Calculated properties

Crystal, Space group, System, Method, Remark, Result
CaMn2As2, P-3m1, "Te substituting for As, 1 in 12", HSE06, -, computed gap between the highest occupied and lowest unoccupied levels 0.000 eV
Ga2Al2P3As, C2, -, PBEsol, -, computed largest gap near EF 1.291 eV; computed gap between the highest occupied and lowest unoccupied levels 1.291 eV
ZrSe2, P6_3mc, "atomically thin sheet, 2L", TASK, -, harmonic mean of the directional hole effective masses 0.228 m_0
Zr3AlC, Cmcm, "hafnium-on-zirconium substitution (HfZr) (15-fold site), site fraction 1/18", r²SCAN, -, "near-Fermi-level density of states (DOS, window half-width ≈ 0.4 eV) 0.633 states/eV per atom"
Ca2BN2F, Pnma, "(001) face, d_slab = 14.9 Å", PBEsol, -, EA 2.17 eV
HfTiN, P3m1, "(11-20) surface, 15.5 Å film", r²SCAN, -, surface formation energy 2.36 J/m^2
Nb4CuSi, P4/mcc, "palladium-on-copper substitution (PdCu), site fraction 1/8", SG4, -, substitutional energy -0.37 eV
Ta5Nb5C2N3, P3m1, -, HSE06, -, formation enthalpy -0.85 eV per atom
Ga3Al2P5, Imm2, "(100) surface, 7.7 Å film", PBEsol+D3(BJ), -, surface formation energy 1.20 J/m^2
U3Fe2PtGa3, P3, "copper-on-iron substitution (CuFe) (next to 6 Ga and 3 U), site fraction 1/6", r²SCAN, doubtful: it includes the strain energy of another functional's geometry, substitutional energy -0.28 eV
Ta2WSe2Te4, P3m1, "neutral Ta vacancy (site 1 of 2), 36-atom cell", r2SCAN+rVV10, -, average outward breathing displacement of the defect's nearest neighbours 0.032 Å; maximum host-atom displacement 0.146 Å
SnHgS2, P-3m1, "(11-20) face, d_slab = 5.4 Å", HSE06, -, computed Eg 1.51 eV